Simulation summary

Q: What does transition-state theory on rev-vdW-DF2//r2SCAN+rVV10 give for the reaction O-H* + MoO2Cl2 → O-MoO2Cl* + HCl at a full inhibitor layer of bis(dimethylamino)dimethylsilane (bound by SiMe2(NMe2)2 + H* → SiC4H12N* + C2H7N; 1.7 per nm²) on a-HfO2 with an OH site density of 6.7 sites/nm² (10 Pa gas pressure, 1.19 nm² cell) (remark: not checked against measurements; a structure isn't fully relaxed; from a constrained structure, not a true saddle; one patch of a glass that a learned potential made; with estimated vibrations)?
A: The log10(net TOF / s⁻¹) at 250 °C, without competing reactions is 4.1, the log10(net TOF / s⁻¹) at 400 °C, without competing reactions is 3.5 and the log10(net TOF / s⁻¹) at 550 °C, without competing reactions is 2.8.

Q: What does transition-state theory on optB88-vdW//r2SCAN+rVV10 give for the reaction O-[C10H23Si]* + MoCl5 → O-MoCl4* + [C10H23Si]Cl at a full inhibitor layer of (dimethylamino)dimethyl(octyl)silane (bound by SiMe2(nOct)(NMe2) + H* → SiC10H23* + C2H7N; 2.8 per nm²), less one molecule per cell, on a-SiO2 with an OH site density of 4.1 sites/nm² (10 Pa gas pressure, 1.45 nm² cell) (remark: not checked against measurements; one patch of a glass that a learned potential made; the reference layer relaxed to a lower form; the slab has a lower form; with estimated vibrations)?
A: The log10(net TOF / s⁻¹) at 250 °C, without competing reactions is -21.3, the log10(net TOF / s⁻¹) at 400 °C, without competing reactions is -17.1 and the log10(net TOF / s⁻¹) at 550 °C, without competing reactions is -14.3.